Bi₂Sr₂Te₅ [P-3m1] / HSE06 / calculated band gap: 1.1 eV
Zr5Al3N [P63/mcm], interstitial F / r²SCAN / volume that one added F atom takes up: 10.1 Å³ / change of the cell's net moment with one F atom added: 0.00 μB
LaSbS₃ [P2₁2₁2₁] / r²SCAN / density: 4.82 g/cm³ / energy above competing phases: 24 meV/atom / cohesive energy: 4.46 eV/atom
YTiGe [I4/mmm] / vdW-DF-cx / density: 5.68 g/cm³
Sb2AsS2 [C2/m] / r2SCAN+rVV10 / bulk modulus: 34 GPa
TiNiIr2 [P4/mmm], (111) surface, slab: large / RPBE / adsorption energy of F by RPBE: -1.045 eV
NiMg₂Sc [I4/mmm], (001) facet / the study of adsorption in BEEF-vdW (on RPBE's structures) / spread of the adsorption energy of H over BEEF-vdW's ensemble: 0.19 eV / spread of the adsorption energy of S over BEEF-vdW's ensemble: 0.22 eV / spread of the adsorption energy of H less that of S over BEEF-vdW's ensemble: 0.14 eV
Sc₄As₃Se [Cmmm] / PBEsol / volume: 20 Å³/atom
YbO [Fm-3m], no spin / r2SCANh / density: 11.30 g/cm³
IrY₃O [Cmcm] / r²SCAN / shear modulus: 41 GPa / Young's modulus: 108 GPa
TaBSe [R-3m] / r2SCAN+D4 / barrier to sliding: 2.09 meV/Å² / barrier to sliding, at the harder gap if there are two: 2.09 meV/Å²
alpha-GeSe [Pnma] / DD-r2SCANH with spin-orbit coupling / excess of the least direct gap over the band gap by DD-r2SCANH: 0.00 eV
ZnBeTa [Imma], (121) facet / r²SCAN / surface energy: 2.5 J/m2
Rb2GeTeO6 [R3] / r²SCAN / net moment: 0.0 μB/atom
PtLaSr [Pmmn], Hᵢ center / r²SCAN (remark: in a cell of 12 atoms) / binding energy of one added H atom: 0.57 eV / volume that one added H atom takes up: -6.7 Å³
Ta₃Zr₃N [Fd-3m] / LDA / shear modulus: 60 GPa / Young's modulus: 161 GPa